Formula; Symmetry; System; Theory; Remark; ΔEf(q = +3) with the Fermi energy at the VBM [eV]; ΔEf(q = +2) with the Fermi energy at the VBM [eV]
boron nitride; F-43m; Ni interstitial (Ni_{i}), dopant-favourable growth limit, μ_Ni − μ_Ni(elemental) = 0 eV; r2SCAN with HSE06 band edges; "a lower state may be missing; an unsure finite-size correction; not checked against measurements"; 9.22; 8.75